{"compound": "SrLa2Se4", "space_group": "I-42d", "system": "As on Se's site", "method": "r2SCAN, against HSE06's band edges", "defect's donor level, below the conduction-band bottom [eV]": 1.58, "defect's acceptor level, above the valence-band top [eV]": 1.09, "defect's deepest level, from the nearer band edge [eV]": 1.09, "peak energy of the acceptor's emission [eV]": 1.07, "defect's classical barrier to capture [eV]": 0.53}